Computed values

TaCo2B2 [C2/m] was studied in DFT-r2SCAN, where its elastic shear modulus equals 146 GPa and its Young modulus equals 372 GPa.

Within DFT-r2SCAN, Mn₂Pd₅In [Pbam] is found to have an elastic shear modulus of 58 GPa and a Young modulus of 155 GPa.

Within DFT-r2SCAN, Li₃Rh₂In₃ [R3m] is found to have an elastic shear modulus of 34 GPa and a Young modulus of 90 GPa.

PrNi₅Sn [P6₃/mmc] was studied in DFT-r2SCAN, where its elastic shear modulus equals 50 GPa and its Young modulus equals 135 GPa.

Within DFT-r2SCAN, La₂Rh₇ [R3̄m] is found to have an elastic shear modulus of 57 GPa and a Young modulus of 152 GPa.

potassium ditellurite [P2₁/c] was studied in DFT-r2SCAN, where its elastic shear modulus equals 17 GPa and its Young modulus equals 44 GPa.

HfTi3C4 [Pm-3m] was studied in DFT-r2SCAN, where its elastic shear modulus equals 190 GPa and its Young modulus equals 455 GPa.

Within r2SCAN+rVV10, Nb3Te4S2 [C2/m] is found to have an elastic shear modulus of 25 GPa and a Young modulus of 62 GPa.

lanthanum oxycarbonate [Ama2] was studied in DFT-r2SCAN, where its elastic shear modulus equals 44 GPa and its Young modulus equals 118 GPa.

Within DFT-r2SCAN, Ti₂CS [P6₃/mmc] is found to have an elastic shear modulus of 141 GPa and a Young modulus of 339 GPa. As measured, it has a shear modulus of 125 GPa (211 MAX phase) and a Young's modulus of 290 GPa (211 MAX phase).

Sn₅Se₆ [C2/m] was studied in r2SCAN+rVV10, where its elastic shear modulus equals 21 GPa and its Young modulus equals 55 GPa.

Within DFT-r2SCAN, Ta₆O [C2/m] is found to have an elastic shear modulus of 85 GPa and a Young modulus of 227 GPa.